hydroxylated monoclinic HfO2(001) surface (7.6 bridging OH/nm²), surface Hf atom (bonded to 6 O; 1.5 Å below the adsorbate-free surface's top heavy atom) beside reacted Zr(NMe2)4 (turned into C8H26N4Zr (with H2 from the slab, on O)), coverage 0.95 per nm²; PBEsol ΔSCF on r2SCAN+rVV10 geometries (remark: its lab check passed, but had no case like this; its calibration, in a metal, may not carry over; other products may be lower; less sure for a transition metal in a compound); BE(Hf 4f7/2) relative to E_vac of the surface prior to adsorption (single-line experimental calibration) 20.69 eV